Computed values

Ge–F bond cleavage in Ge(OH)3-F by H3PO4 in aqueous solution, 3 further explicit waters, etchant at 1 mol/L, associative path; ωB97M-V/C-PCM//B3LYP-D4 (remark: this method missed its lab check); Gibbs free energy of the intermediate (adduct) relative to the separated reactants at 25 °C: -23.5 kJ/mol
bixbyite lanthanum oxide, F substituting for O (FO); DD-RSH-CAM; d_min(F–La), q = +1: 2.54 Å; distance of the F atom from the lattice site, charge +1: 0.06 Å; d_min(F–La), q = 0: 2.52 Å; distance of the F atom from the lattice site, charge 0: 0.08 Å
Ti(N(CH3)2)2Cl2 adsorbed on Al-terminated γ-TiAl(110) precovered with 3.7 CH3CH(CH2)CH3 per nm², 1.37 nm² cell; rev-vdW-DF2 (remark: this method missed its lab check on clean surfaces; the surface itself rearranges; may include a further rebuilding of the surface; it binds differently on the clean surface); adsorption energy relative to that on the clean surface (positive = destabilized): 1.78 eV
HCOOH(a) → COOH(a) + H(a) on the Rh(111) surface with a preadsorbed fluorine density of 9.9 atoms/nm², 1.01 nm² cell; harmonic transition-state theory on optB88-vdW//rev-vdW-DF2 (remark: the same calculation in rev-vdW-DF2 missed its lab check on clean surfaces' barriers; the barrier may be too high, as the path starts above the reactants' lowest state; any barrier to entering the layer is left out); log10 of the reactive uptake coefficient at 300 °C, excluding site blocking by the layer: -1.7
HfZrO4 in Pc, N on O's site, on the O site with 2 Hf + 2 Zr neighbours at a mean 2.19 Å, and after taking an electron on the O site with 2 Hf + 2 Zr neighbours at a mean 2.19 Å, net spin 0 μB at charge +5 and 1 μB at charge +4, in a metastable form at charge +4; DD-r2SCAN (remark: it has rearranged away from the named sites; one charge is never the lowest (negative U); an unsure charge correction; a lower structure may be missing; such values missed their lab check); energy released on relaxing charge state +5 from the equilibrium geometry of charge state +4 to its own: 1.40 eV; S (q = +5, from the q = +4 geometry): 60; effective phonon energy ħΩ in charge state +5, along the +5/+4 configuration coordinate: 20 meV; energy released on relaxing charge state +4 from the equilibrium geometry of charge state +5 to its own: 1.29 eV; S (q = +4, from the q = +5 geometry): 52; effective phonon energy ħΩ in charge state +4, along the +5/+4 configuration coordinate: 21 meV
Ru grain-boundary diffusion in fcc Ir along the Σ5 (310)[001] symmetric tilt boundary; DFT (PBEsol) (remark: the same calculation in r2SCAN missed its lab check; not relaxed in its magnetic state); activation energy in the easiest direction minus the bulk value: -2.49 eV; ΔQ + E_seg for the direction of lowest activation energy, with ΔQ = Qgb − Q_bulk: -2.56 eV
β-Ga2O3 in C2/m, N on O's site next to a vacancy of Ga, on the Ga site with 4 O neighbours at a mean 1.84 Å and the O site with 3 Ga neighbours at a mean 1.87 Å, net spin 1 μB at charge -1 and 0 μB at charge -2, in a metastable form at charge -2; HSE06 hybrid DFT (remark: one charge is never the lowest (negative U); such barriers missed their lab check, and real ones can be far lower); height of the crossing point above the initial-state minimum in the configuration coordinate diagram, electron capture at q = -1: 0.31 eV; ΔEb for e⁻ capture (Marcus), initial charge state -1: 0.27 eV
cubic BN (F-43m) with Ge/(Ge+B) = 6.25% (5.3×10²¹ cm⁻³), periodic array of neutral dopants, at the undoped r2SCAN lattice, no spin-orbit coupling; HSE06 on r2SCAN geometries (remark: this method missed its lab check); computed Eg(charged) − Eg(neutral) for the undoped host with as many extra electrons in jellium: -0.188 eV; electron optical effective mass (undoped host, same electron concentration, jellium background): 0.452 m₀; bare plasma energy of the jellium-doped host at the same electron density: 4.03 eV
hafnium diboride in P6/mmm, Fe substituting for B (FeB); RPBE on r2SCAN geometries (remark: not checked against measurements; may not be converged with the cell's size); solution energy of Fe relative to bulk Fe and bulk B: 3.88 eV
ruthenium in P63/mmc, ordered alloy with sulfur at a site fraction x = 1/16 on the ruthenium sublattice, neutral Ru15S cell of symmetry Pm, in tension along [0001], other stresses relaxed; r2SCAN meta-GGA (remark: the cell distorts with no load, and only one orientation of that was followed); interatomic distance of the most elongated Ru-S neighbor pair at 9.4% strain in tension: 3.126 Å; interatomic distance of the most elongated Ru-S neighbor pair at 10% strain in tension: 3.154 Å; interatomic distance of the most elongated Ru-S neighbor pair at 12.5% strain in tension: 3.289 Å
reaction Al(CH3)3* → Al(CH3)2* + CH3* on Al-terminated RuAl(100) precovered with 3.1 (Cp) per nm², 1.61 nm² cell; optB88-vdW//rev-vdW-DF2 (remark: the same calculation in rev-vdW-DF2 missed its lab check on clean surfaces' barriers; an adsorbed state may be short-lived; the barrier may be far too high, as the path may not begin at the reactant's lowest pose); reverse activation barrier from the separately adsorbed products: 1.48 eV
monoclinic hafnium oxide in P21/c, defect pair of N substituting for O and Y substituting for Hf (NO–YHf), charge +3, spin 1/2, on the O site with 3 Hf at a mean 2.08 Å, about C1 symmetry, nucleus: Y with 6 O at 2.11 to 2.30 Å and 1 N at 2.95 Å, part of the defect, 2.95 Å from the atom with the most spin; r2SCAN on HSE06 geometries; Voronoi atomic spin population ρ: -0.001 electrons